Within DFT (r2SCAN), Mg2In9Sn [P4/mmm] is found to have a real permittivity ε′ at 633 nm of -44 and an ε_2 at 633 nm of 16.
ZrPdPtIn [F-43m, no. 216] was studied in DFT (r2SCAN), where its real permittivity ε′ at 633 nm equals 4.5 and its ε_2 at 633 nm equals 10.
Mg2RhAl4Ge2 [I4/mmm, no. 139] was studied in DFT (r2SCAN), where its real permittivity ε′ at 633 nm equals 22 and its ε_2 at 633 nm equals 21.
Within DFT (r2SCAN), SrAu9Zn2 [I41/amd, no. 141] is found to have a real permittivity ε′ at 633 nm of -17 and an ε_2 at 633 nm of 7.5.
Within DFT (r2SCAN), Ti5Pd4P4 [I4/m, no. 87] is found to have a real permittivity ε′ at 633 nm of -0.30 and an ε_2 at 633 nm of 20.
Within DFT (r2SCAN), body-centered cubic Pd is found to have a real permittivity ε′ at 633 nm of -17 and an ε_2 at 633 nm of 14.
Within DFT (r2SCAN), Mg6Pt5Ag [P2/m, no. 10] is found to have a real permittivity ε′ at 633 nm of -11 and an ε_2 at 633 nm of 16.
CaHfCu2 [P4/mmm] was studied in DFT (r2SCAN), where its real permittivity ε′ at 633 nm equals -0.54 and its ε_2 at 633 nm equals 13.
Within DFT (r2SCAN), SrAu2Zn3 [C2/m, no. 12] is found to have a real permittivity ε′ at 633 nm of -14 and an ε_2 at 633 nm of 14.
Within DFT (r2SCAN), Sr2Ni3P3 [Immm, no. 71] is found to have a real permittivity ε′ at 633 nm of 1.1 and an ε_2 at 633 nm of 13.
Within DFT (r2SCAN), MgPd3Al9 [C2/m, no. 12] is found to have a real permittivity ε′ at 633 nm of -9.9 and an ε_2 at 633 nm of 34.
Within DFT (r2SCAN), TiCoIrPt [Pmmm] is found to have a real permittivity ε′ at 633 nm of 15 and an ε_2 at 633 nm of 37.
AgAuZn4 [F-43m, no. 216] was studied in DFT (r2SCAN), where its real permittivity ε′ at 633 nm equals -3.7 and its ε_2 at 633 nm equals 39.
Ta2Nb5Mo4 [C2/m] was studied in DFT (r2SCAN), where its real permittivity ε′ at 633 nm equals -3.3 and its ε_2 at 633 nm equals 26.
Within DFT (r2SCAN), Ho3CrB7 [Cmcm] is found to have a real permittivity ε′ at 633 nm of 7.7 and an ε_2 at 633 nm of 14.
W2PdPt8 [C2/m, no. 12] was studied in DFT (r2SCAN), where its real permittivity ε′ at 633 nm equals -11 and its ε_2 at 633 nm equals 32.